Computed values

crystal & space group & case & functional & remark & result \\
\hline
sinoite (disilicon dinitride oxide) & - & nickel incorporated on the silicon sublattice (NiSi), charge +1, spin 5/2, about C1 symmetry, nucleus: N with 2 Si at 1.75 Å and 1 Ni at 1.89 Å, 1.89 Å from the atom with the most spin, mean of 2 alike & r²SCAN on HSE06 geometries & in a test radical the isotropic part was over 25% off the all-electron value & isotropic part of the nitrogen-14 hyperfine tensor 15.7 MHz; ¹⁴N anisotropic hyperfine constant b (A∥ = a + 2b) 4.85 MHz \\
missing O atom near the interface of a Si$_4$O$_5$N$_2$ film on Si(001) & - & 0.8 Å into the amorphous Si4O5N2 from interface 1, total charge 0, reaction: among the atoms of Si-Si + HF, a step that breaks F-H and forms Si-F and Si-H & HISS & one path at one site in one model; an end point may not be fully relaxed; may include a change elsewhere in the stack; the products have a lower arrangement; not checked against measurements & FS energy referenced to the separated reactants, neutral site and gas-phase HF -2.91 eV \\
α-cristobalite SiO$_2$(101) surface with a single-silanol density of 4.9 nm⁻² & - & reaction O-Ni(C5H5)* + H2 → O-NiH* + CpH (co-reactant's ligand exchange; following O-H* + NiCp2 → O-Ni(C5H5)* + CpH; the grafted Ni is bonded to one O of the surface), surface supercell of 1.63 nm² & r²SCAN+rVV10 & this method missed its lab check on barriers; a spin crossing wasn't calculated & activation energy with respect to the adsorbed reactant 0.76 eV; transition state energy with respect to the isolated reactants 0.68 eV; barrier for the back reaction of the adsorbed products 0.73 eV; ΔE‡_overall, largest rise from any state to a subsequent one, desorption step included 1.72 eV \\
Pd2Si & P-62m & dissolved Ir, rich limits set by the pure elements or spontaneous vacancies, ignoring other compounds & DFT (r2SCAN) & not checked against measurements; this route is in doubt & equilibrium activation energy for diffusion by the interstitial mechanism, relative to its most stable site (Pd-rich limit) 2.63 eV; equilibrium activation energy for diffusion by the interstitial mechanism, relative to its most stable site (Si-rich limit) 3.67 eV \\
the reaction hfac* → CHC(CF3)O* + CF3CO* on Rh(100) & - & hfac: hexafluoroacetylacetonate & RPBE//rev-vdW-DF2 & - & reaction barrier measured from the adsorbed reactant 0.63 eV \\
precursor complex in the gas-phase ligand metathesis of SnH$_3$Cl with AlH$_3$ giving SnH$_4$ and AlH$_2$Cl & - & in the singlet electronic state & r²SCAN-D4//ωB97X-D3(BJ) & not checked against measurements & H − H(separated reactants) at 298 K -54.0 kJ mol⁻¹ \\
glassy In$_2$O$_3$ & - & O atom (bonded to 4 In; 1.97 Å from the defect) at interstitial H (charge -1; as a hydroxyl; nearest metals In at 2.6 Å, In at 2.7 Å, In at 2.7 Å, In at 2.7 Å and In at 2.9 Å) & DFT (r2SCAN) & such values missed their lab check; a learned potential made the glass; it may ionize in a larger cell; metals trap two of the electrons, and in HSE06 such forms are almost never as stable as charge +1; the sign means little, as η is near 1 & oxygen-17 quadrupolar coupling C_Q -2.78 MHz; η$_Q$ 0.96 \\
CH2CH2OH adsorbed on Ru(0001) precovered with 1.3 hfac per nm² & - & 1.59 nm² cell, hfac: hexafluoroacetylacetonate & rev-vdW-DF2 & - & minimum adsorbate–surface C–Ru distance 2.15 angstrom; minimum adsorbate–surface O–Ru distance 2.16 angstrom; maximum C-H bond length within the adsorbate 1.12 angstrom; d(C–C) in the adsorbate 1.50 angstrom; internal C-O bond length of the adsorbate 1.45 angstrom; internal O-H bond length of the adsorbate 0.99 angstrom \\
ordered Mg0.25Zn0.75Se & P-43m & boron substituting for zinc, an ordered alloy & hybrid DFT (HSE06) & this method missed its lab check & highest stable charge state 1 e; minimum stable charge state 0.00 e \\
zinc-blende GaAs & F-43m & F on As's site, charge +2, F relaxed off the site & HSE06 (partly with r²SCAN force constants) + T-matrix & not checked against measurements; the defect's scattering is probably a little low; a charged defect's resonance can depend on the cell's size & lowest phonon scattering resonance frequency (sharp or broad) from phase-shift analysis 3.5 THz \\
pristine TiN(100) & - & N atom (bonded to H and 2 C, and to Ti of the surface) of intact adsorbed HNEtMe, 0.86 nm⁻² coverage & PBEsol ΔSCF on r²SCAN+rVV10 geometries & its lab check passed, but had no case like this; the hole is probably overscreened in this small cell & N 1s binding energy (referenced to the Fermi level, calibrated to one measured line) 400.92 eV; ΔBE(N 1s) vs. the substrate peak 3.49 eV \\
non-crystalline In-Zn oxide of metal composition In:Zn = 2:1 & - & O atom (bonded to 4 In; 3.82 Å from the defect) at interstitial H (charge +1; as a hydroxyl; nearest metals In at 2.6 Å, In at 2.6 Å, In at 2.9 Å, In at 3.4 Å and In at 3.5 Å) & DFT (r2SCAN) & such values missed their lab check; a learned potential made the glass & oxygen-17 quadrupolar coupling C_Q -1.92 MHz; η$_Q$ 0.41 \\
excess Co atom in non-crystalline Ta$_2$O$_5$ & - & ε$_F$ = E$_g$/2, referenced to the VBM & PBEsol on r²SCAN geometries & not checked against measurements; a learned potential made the glass & q of the most stable charge state 2 e \\
FE HfO$_2$(001) (Pca2_1) between Si-terminated MoSi$_2$(001) plates with no voltage across them & - & 8 cation planes thick, tetragonal MoSi2 strained to fit the film, abrupt single-domain model, polarization counted from cubic fluorite & LDA on r²SCAN+rVV10 geometries & not checked against measurements & through-thickness electric field in the film (positive along P, negative against it) 5.1 MV/cm \\
t-tellurium & - & fluorine on a lattice site (FTe), Δμ$_i$ = 0 for all elements, relative to the elemental phases & hybrid DFT (HSE06) & an unsure finite-size correction; not checked against measurements & formation energy with the Fermi level at midgap -1.54 eV \\
NH$_2$/H-terminated GaN(10$\bar{1}$0) (one NH$_2$ on each surface Ga, one H on each surface N) & - & band of the Ga-N stretch of NH2 bonded to Ga (mixed with the antisymmetric Ga-N stretch of NH bonded to three Ga; 6 modes per cell), simulation cell of 1.0 nm² & r²SCAN+rVV10 & - & intensity-weighted band centre (harmonic) 616 cm⁻¹; harmonic wavenumber ν̃ of the deuterated analogue (D instead of H) 590 cm⁻¹ \\